Computed values

With r2SCAN, we obtain for orthorhombic InVO4 a Frohlich mass (hole) of 1.5 m_e and a Frohlich mass (electron) of 3.5 m_e.